Calculated properties

rock-salt ZrN [Fm-3m], Ta substituting for Zr, 1 in 27 / r2SCAN / lattice constant a: 4.578 Å / mean distance from the doped site to its 6 nearest neighbours: 2.246 Å / change in volume per atom: -0.521 %
ScSb$_{5}$Se$_{6}$Te$_{3}$, As atom occupying a Te lattice site (As$_\text{Te}$) (site 3 of 3) in a sheet, on 1 of 9 sublattice sites / r2SCAN / lattice constant a: 4.060 Å / lattice constant b: 21.31 Å / height between the outermost atoms: 7.059 Å / mean distance from the doped site to its 3 nearest neighbours: 2.697 Å / change in area per atom: -0.856 %
tetragonal Sr$_{2}$PdAg$_{3}$Zn$_{4}$ [#115], Hg atom occupying a Zn lattice site (Hg$_\text{Zn}$) (site 1 of 3), with 25% mercury / r2SCAN / lattice constant a: 4.587 Å / lattice constant c: 10.50 Å / change in volume per atom: 4.229 %
NbS$_{2}$Br$_{2}$, Te atom occupying a Br lattice site (Te$_\text{Br}$) in a sheet, on 1 of 12 sublattice sites / HSE06 / lattice constant a: 6.671 Å / lattice constant b: 11.38 Å / height between the outermost atoms: 4.055 Å / mean distance from the doped site to its 2 nearest neighbours: 2.888 Å / change in area per atom: 0.466 %
orthorhombic WMo$_{3}$Se$_{6}$Te$_{2}$ [#44] / r2SCAN+rVV10 / lattice constant a: 3.361 Å / lattice constant b: 26.93 Å / lattice constant c: 5.820 Å
orthorhombic WMoSeTe$_{3}$ [#25] / r2SCAN+rVV10 / lattice constant a: 3.483 Å / lattice constant b: 13.99 Å / lattice constant c: 6.026 Å
monoclinic ScIn$_{3}$Al$_{4}$N$_{8}$ [#5] / HSE06 / lattice constant a: 6.632 Å / lattice constant b: 9.132 Å / lattice constant c: 6.632 Å
zinc-blende BP [F-43m], Cu substituting for B, 1 in 27 / r2SCAN / lattice constant a: 4.556 Å / mean distance from the doped site to its 4 nearest neighbours: 2.134 Å / change in volume per atom: 1.599 %
hexagonal Hf$_{2}$GeSb [#194] / r2SCAN / lattice constant a: 3.932 Å / lattice constant c: 13.15 Å
orthorhombic ordered LaP$_{0.2}$As$_{0.8}$ [#71] / PBEsol / lattice constant a: 4.303 Å / lattice constant b: 6.083 Å / lattice constant c: 21.50 Å / density: 6.048 g/cm³ / mean distance to the nearest neighbour: 3.030 Å / shortest distance between two atoms: 3.005 Å
HfGe2BiO8 [I-4m2] / r2SCAN / lattice constant a: 6.825 Å / lattice constant c: 6.378 Å / density: 7.385 g/cm³ / mean distance to the nearest neighbour: 1.823 Å / shortest distance between two atoms: 1.748 Å
tetragonal Sc$_{3}$RuAl$_{2}$ [#123] / r2SCAN / lattice constant a: 3.314 Å / lattice constant c: 9.981 Å